{"compound": "rock-salt YBi", "space_group": "Fm-3m", "system": "(110) surface, 6.6 Å film", "method": "LDA", "remark": "doubtful: it includes the strain energy of another functional's geometry", "surface energy σ [J m⁻²]": 1.21}
{"compound": "(10-10) WN surface", "space_group": "P6_3mc", "system": "5.1 Å film", "method": "PET-OMat-S (machine-learned potential)", "surface energy σ [J m⁻²]": 0.86}
{"compound": "(001) B1 InN surface", "system": "4.7 Å film", "method": "PBEsol", "surface energy σ [J m⁻²]": 0.92}
{"compound": "Ta2MoSi6", "space_group": "C222", "system": "(001) surface, 6.5 Å film", "method": "PBE", "remark": "doubtful: it includes the strain energy of another functional's geometry", "surface energy σ [J m⁻²]": 2.32}